| Formula | Symmetry | Case | Theory | Remark | Result |
|---|---|---|---|---|---|
| zircon (ZrSiO4) | - | pair made of an yttrium atom occupying a zirconium lattice site and a phosphorus atom occupying a silicon lattice site, charge +1, spin 1/2, about Cs symmetry, nucleus: Si with 4 O at 1.59 to 1.69 Å, 1.69 Å from the atom with the most spin | r2SCAN on HSE06 geometries | the isotropic part lacks core polarization | A_iso(²⁹Si) 23.3 MHz; ²⁹Si dipolar hyperfine coupling T (A∥ = a_iso + 2T) 0.61 MHz |
| hexagonal La2O3 | P-3m1 | Zr on La's site next to a vacancy of O, charge +1, on the O site with 6 La at 2.73 Å | r2SCAN | such values missed their lab check | initial-state O 1s BE shift vs. pristine bulk (one atom, 2.1 Å from defect center) 0.38 eV; initial-state O 1s BE shift vs. pristine bulk (one atom, 2.2 Å from defect center) 0.49 eV; initial-state O 1s BE shift vs. pristine bulk (one atom, 2.6 Å from defect center) 0.28 eV; initial-state O 1s BE shift vs. pristine bulk (one atom, 3.2 Å from defect center) 0.31 eV; initial-state O 1s BE shift vs. pristine bulk (one atom, 3.3 Å from defect center) 0.03 eV; initial-state O 1s core-level binding-energy shift relative to the perfect crystal (single atom 3.4 Å from the defect center, lower value of the 2 inequivalent sites at that distance) 0.00 eV |
| 4H-carborundum | No. 186 | pair made of nitrogen at an interstitial site and a nitrogen atom occupying a carbon lattice site, in its lowest form at each charge | HSE06 | not checked against measurements | formation energy change ΔE_form of the defect in charge state 0 for a -1.5% hydrostatic change in cell volume 199 meV; formation energy change ΔE_form of the defect in charge state 0 for a +1.5% hydrostatic change in cell volume -192 meV; change in defect formation energy at -2% biaxial strain in the (001) plane for charge state 0 556 meV; change in defect formation energy at +2% biaxial strain in the (001) plane for charge state 0 -529 meV; ΔE_form (-1% strain, uniaxial stress ∥ [100], q = 0, most stable orientation) -28 meV; ΔE_form (+1% strain, uniaxial stress ∥ [100], q = 0, most stable orientation) -174 meV |
| Mg diffusion along the coincidence interface of Cu(111) with Ta-terminated WC-type TaN(0001) | - | matched at 4:3 surface cells, rotated by 30°, TaN strained by -0.6% and -0.6% | PBEsol | the same calculation in r2SCAN missed its lab check; an idealized interface | energy difference between substitutional Mg and the most stable state of Mg there 0.00 eV; energy of the Mg–vacancy pair on the Cu lattice sites above the Mg ground-state configuration there 0.37 eV |
| anatase TiO2 | I41/amd | Cr on Ti's site, charge +1, spin 1/2, about Cs symmetry, nucleus: Ti with 6 O at 1.87 to 2.02 Å, 3.0 Å from the atom with the most spin, mean of 2 alike | HSE06 | - | Voronoi spin population of the atom 0.007 electrons; PAW-sphere s spin population of the atom 0.002 electrons; p contribution to the site's PAW-sphere spin magnetisation 0.002 electrons; N_d↑ − N_d↓ in the atom's PAW sphere 0.005 electrons |
| B3 aluminum monophosphide | - | platinum at an interstitial site | r2SCAN with HSE06 band edges | a lower state may be missing | minimum stable charge q_min 0.00 e |
| hydrolytic scission of the Si–N linkage of Si(OSiH3)(NH2)2-NHSiH3, a molecular model of silicon oxynitride, facilitated by NH3 in aqueous medium | - | 3 further explicit waters, etchant at 1 mol/L, associative path | ωB97M-V/C-PCM//B3LYP-D4 | this method missed its lab check; in ωB97M-V/SMD it lies below a neighboring minimum, so is no barrier from that side | ΔG(separated reactants → TS2) at 25 °C (H transfer) 52.5 kJ/mol; free energy of the H-transfer transition state TS3 relative to the isolated reactants at 25 °C 53.6 kJ/mol; free energy ΔG at 25 °C of transition state 5 (transfer of hydrogen) relative to the free reactants 51.2 kJ/mol |
| amorphous SiO2 with 4.1 × 10¹⁴ F atoms/cm² | - | etch step (*O)SiF3 + H2O(g) → *OH + SiF3(OH)(g) (H2O breaking the last Si-O back bond; once the site has reacted with 2 HF), at the Si that starts bonded to F at 1.56, F at 1.57, F at 1.57 and O at 1.60 Å, whose 1.60 Å bond breaks, 1.45 nm² cell | r2SCAN+rVV10 | one edge is a state of the slab's back; one patch of a glass that a learned potential made; one site of one small amorphous model; the surface is metastable, as it has a lower form | bottom of the slab's unoccupied states relative to vacuum at the end of the step, with any evolved gas removed -1.99 eV |
| CF2C(O)CHC(CF)O* → CC(O)CHC(CF2)O* + F*, Al/Cu-terminated θ-CuAl2(101) | - | - | rev-vdW-DF2 | - | C-F bond length in the transition state (breaking bond) 1.75 Å; rigid-slab imaginary frequency at the first-order saddle point, given as a positive number 258 cm-1; net adsorbate charge at the transition state from Bader analysis -3.53 e; zero-point vibrational energy correction to the forward reaction barrier -0.08 eV |
| tantalum(III) nitride (TaN) | No. 189 | diffusion of interstitial argon, on the way Ar takes a site of N and pushes that atom out, at the highest saddle for diffusion in three dimensions, Ar next to 4 Ta and 6 N, host N displaced off the lattice sites | r2SCAN | - | Ar vibrational energy ħω (lowest of three modes, frozen host lattice) 41 meV; intermediate ħω of the three localized Ar modes in a rigid host lattice 49 meV; highest of the three localised-mode energies of argon (frozen host) 57 meV |
| wurtzite AlN(0001) thin-film capacitor with its top and bottom Ag(001) electrodes shorted together | - | 8 cation planes thick, fcc Ag strained to fit the film, abrupt single-domain model, planes counted from the interface that the polarization points away from | r2SCAN+rVV10 | not checked against measurements; the electrode is strained by up to 7.0%; an electrode reconstructed | average Bader charge of the cations in cation plane 7 2.40 e; average Bader charge of the cations in cation plane 8 2.22 e |
| ZrO2(-111) (monoclinic, clean surface) | - | C atom (in C3H9OSi; bonded to 3 H and Si; one of 3 alike) of reacted SiMe3(OH) (split into C3H9OSi (on Zr) and H (on O)), coverage 0.75 per nm² | HSE06 ΔSCF on r2SCAN+rVV10 geometries | not checked against measurements; other products may be lower | core-level C 1s binding-energy shift (relative to C bonded to 3 H and Si in gaseous SiMe3(OH)) -0.69 eV |